Computed values

With r2SCAN, we obtain for L12 FeNi3 (uniaxially strained by +1% along [001]) (remark: doubtful) a mean Fermi speed of 3.858 10⁵ m/s. Calculations on Mg3Sb2 [P-3m1] (-0.8% uniaxial strain along [0001]) with PBEsol yield a lattice constant a of 4.563 Å, a c-axis length of 7.123 Å, a mass per unit volume of 4.091 g/cm^3, a mean nearest-neighbour (NN) spacing of 2.876 Å, a minimum first-shell coordination distance d_min of Sb of 2.826 Å and a longest Sb bond length in the first coordination shell of 3.077 Å. In experiments on unstrained Mg3Sb2 (La2O3 type, P-3m1), a = 4.582, c = 7.243 Å (alpha form). In experiments on unstrained Mg3Sb2 (hexagonal, P-3m1), the density is 4 g/cm³. With HSEsol, we obtain for Cu2WS2Se2 [Fmm2, #42] (pressure: 6 GPa) a calculated band-gap energy of 1.03 eV. Calculations on AuCrSe2 [P-3m1, #164] with RPBE yield a net magnetization of 0.77 μB per atom.